DFT results

| Formula | Symmetry | Functional | E_vac − E_VBM [eV] |
|---|---|---|---|
| (01-12) La₃Mn₂Sb₃O₁₄ surface | R-3m, #166 | r²SCAN | 3.10 |